At the PBEsol, at 300 K with vibrations level, P2 Pa1 Ru2 (space group P-3m1) shows a V(300 K) from PBEsol including phonons of 16.87 A^3/atom.

At the PBEsol, at 300 K with vibrations level, NiSi4P3 (space group Pmm2) shows a V(300 K) from PBEsol including phonons of 17.86 A^3/atom.

At the PBEsol, at 300 K with vibrations level, B2 Ta2 W1 (space group P4/mbm) shows a V(300 K) from PBEsol including phonons of 12.09 A^3/atom.

At the PBEsol, at 300 K with vibrations level, Al1 B1 Be1 (space group F-43m) shows a V(300 K) from PBEsol including phonons of 10.23 A^3/atom.